Calculations on trigonal MnCu$_{4}$In$_{3}$ (P3m1) with PBEsol+DMFT yield a highest long-lived on-site d-electron moment in the paramagnetic (PM) phase of 3.875 μB and a largest instantaneous d-electron local moment of 3.963 μB.

Calculations on cubic LiZrRhPb (F-43m) with optB88-vdW yield a frequency of the lowest Γ-point optical mode (negative values denote imaginary frequencies) of 140.3 cm-1.

With HSE, we obtain for trigonal Ga$_{2}$B$_{2}$N$_{3}$Sb (P3m1) a DOS near E$_{F}$ (about ±0.2 eV) of 0.142 states/eV per atom.

Calculations on hexagonal RbAlPH (P6$_{3}$mc) with HSEsol yield a theoretical E$_{g}$^dir of 3.367 eV.